When InS (indium(II) sulfide) (P6<sub>3</sub>/mmc) (using the InSe cell parameters) is calculated with PBE+D3(BJ), the mean distance to the nearest neighbour is 2.573 Å and the mean distance from the S site to its 3 nearest neighbours is 2.573 Å.
We ran DFT (PBE) on a freestanding sheet of SnSe (tin(II) selenide) (biaxially strained in plane by +2.25%) and found that its mean distance to the nearest neighbour is 2.716 Å, its height between the outermost atoms is 2.742 Å, its shortest distance from Sn to its first shell of neighbours is 2.716 Å and its longest distance from Sn to its first shell of neighbours is 3.386 Å.
When Li<sub>2</sub>ZrMoO<sub>4</sub> (P-6m2) (+3% (0001) biaxial strain, out-of-plane dimension fixed) is calculated with DFT (PBEsol), the mean distance to the nearest neighbour is 2.088 Å, the shortest distance from Zr to its first shell of neighbours is 2.222 Å and the longest distance from Zr to its first shell of neighbours is 2.222 Å.
When YHg (Pm-3m) (using the CaHg cell parameters) is calculated with DFT (PBE), the mean distance to the nearest neighbour is 3.293 Å and the mean distance from the Y site to its 8 nearest neighbours is 3.293 Å.
We ran r2SCAN meta-GGA on CuIn<sub>2</sub>GeO<sub>6</sub> (P-6m2) (+2.4% (0001) biaxial strain, out-of-plane dimension fixed) and found that its mean distance to the nearest neighbour is 1.969 Å, its shortest distance from O to its first shell of neighbours is 1.805 Å and its longest distance from O to its first shell of neighbours is 2.138 Å.
We ran r2SCAN meta-GGA on In6P5As (C222) (+2.4% biaxial strain in the (001) plane, other dimensions held) and found that its mean distance to the nearest neighbour is 2.606 Å, its shortest distance from In to its first shell of neighbours is 2.599 Å and its longest distance from In to its first shell of neighbours is 2.663 Å.
We ran DFT (PBEsol) on a freestanding sheet of NbOS (biaxially strained in plane by -2.4%) and found that its mean distance to the nearest neighbour is 2.185 Å, its height between the outermost atoms is 2.758 Å, its shortest distance from Nb to its first shell of neighbours is 2.062 Å and its longest distance from Nb to its first shell of neighbours is 2.062 Å.
When TiZrO<sub>4</sub> (P-4m2) (using the HfZrO<sub>4</sub> cell parameters) is calculated with DFT (PBEsol), the mean distance to the nearest neighbour is 2.008 Å and the mean distance from the Ti site to its 4 nearest neighbours is 1.985 Å.
When MoWN<sub>2</sub> (P-6m2) (+2.4% (10-10) biaxial strain, out-of-plane dimension fixed) is calculated with DFT (PBEsol), the mean distance to the nearest neighbour is 2.172 Å, the shortest distance from W to its first shell of neighbours is 2.149 Å and the longest distance from W to its first shell of neighbours is 2.225 Å.
We ran rev-vdW-DF2 on CuGe<sub>2</sub>TiO<sub>5</sub> (P3m1) (using the CuGe<sub>2</sub>SnO<sub>5</sub> cell parameters) and found that its mean distance to the nearest neighbour is 1.998 Å and its mean distance from the Ti site to its 6 nearest neighbours is 2.038 Å.
When Ga5Al3Se8 (P3m1) (+3% biaxial strain in the (0001) plane, other dimensions held) is calculated with PBE+D3(BJ), the mean distance to the nearest neighbour is 2.497 Å, the shortest distance from Ga to its first shell of neighbours is 2.462 Å and the longest distance from Ga to its first shell of neighbours is 2.518 Å.
We ran DFT (PBE) on ZnAl<sub>2</sub>O<sub>4</sub> (zinc aluminate) (Fd-3m) (using the ZnGa<sub>2</sub>O<sub>4</sub> cell parameters) and found that its mean distance to the nearest neighbour is 2.003 Å and its mean distance from the Al site to its 6 nearest neighbours is 1.993 Å.
We ran DFT (PBE) on B1 lithium bromide ([001], [110] shear strain component = +1.8%) and found that its mean distance to the nearest neighbour is 2.756 Å, its shortest distance from Br to its first shell of neighbours is 2.756 Å and its longest distance from Br to its first shell of neighbours is 2.756 Å.
We ran DFT (PBE) on Ga<sub>2</sub>AlSb<sub>3</sub> (I-4m2) ([110], [001] shear strain component = +0.75%) and found that its mean distance to the nearest neighbour is 2.690 Å, its shortest distance from Sb to its first shell of neighbours is 2.688 Å and its longest distance from Sb to its first shell of neighbours is 2.698 Å.
We ran r2SCAN meta-GGA on Hf<sub>3</sub>ZrO<sub>8</sub> (P1) ([010], [001] shear strain component = +3%) and found that its mean distance to the nearest neighbour is 2.069 Å, its shortest distance from O to its first shell of neighbours is 2.027 Å and its longest distance from O to its first shell of neighbours is 2.299 Å.
We ran DFT (PBEsol) on InAlAsSb (Pmm2) (using the InGaAsSb cell parameters) and found that its mean distance to the nearest neighbour is 2.581 Å and its mean distance from the Al site to its 4 nearest neighbours is 2.580 Å.
We ran DFT (PBEsol) on Hg4PbSiP4 (Amm2) (on the lattice of Au4PbSiP4) and found that its mean distance to the nearest neighbour is 2.509 Å and its mean distance from the Hg site to its first shell of neighbours is 2.747 Å.
We ran DFT (PBEsol) on YAl<sub>3</sub> (yttrium trialuminide) (Pm-3m) (using the YPt<sub>3</sub> cell parameters) and found that its mean distance to the nearest neighbour is 2.873 Å and its mean distance from the Al site to its 12 nearest neighbours is 2.873 Å.
We ran r2SCAN meta-GGA on In<sub>4</sub>AlAs<sub>5</sub> (R3m) ([0001], [1-100] shear strain component = +3%) and found that its mean distance to the nearest neighbour is 2.579 Å, its shortest distance from As to its first shell of neighbours is 2.451 Å and its longest distance from As to its first shell of neighbours is 2.657 Å.
When a freestanding sheet of GeSSe is calculated with DFT-LDA, the mean distance to the nearest neighbour is 2.423 Å, the height between the outermost atoms is 3.029 Å, the lattice constant a is 3.463 Å, the lattice constant b is 5.960 Å and the mean distance from the Ge site to its 6 nearest neighbours is 2.461 Å.
When Ba<sub>2</sub>Hf<sub>2</sub>O<sub>5</sub>S (Pmm2) (using the Ba<sub>2</sub>Ti<sub>2</sub>O<sub>5</sub>S cell parameters) is calculated with DFT (PBE), the mean distance to the nearest neighbour is 2.202 Å and the mean distance from the Hf site to its first shell of neighbours is 1.977 Å.
When CaLaTi<sub>2</sub>O<sub>6</sub> (Fm-3m) (using the CaLaRu<sub>2</sub>O<sub>6</sub> cell parameters) is calculated with DFT (PBE), the mean distance to the nearest neighbour is 2.138 Å and the mean distance from the Ti site to its 6 nearest neighbours is 1.975 Å.
When MoWO<sub>6</sub> (P4mm) (-2.4% (001) biaxial strain, out-of-plane dimension fixed) is calculated with DFT (PBE), the mean distance to the nearest neighbour is 1.801 Å, the shortest distance from W to its first shell of neighbours is 1.754 Å and the longest distance from W to its first shell of neighbours is 1.881 Å.
We ran DFT (PBEsol) on LaRu<sub>3</sub>Si<sub>2</sub> (P6/mmm) (-2.4% (0001) biaxial strain, out-of-plane dimension fixed) and found that its mean distance to the nearest neighbour is 2.519 Å, its shortest distance from Ru to its first shell of neighbours is 2.388 Å and its longest distance from Ru to its first shell of neighbours is 2.388 Å.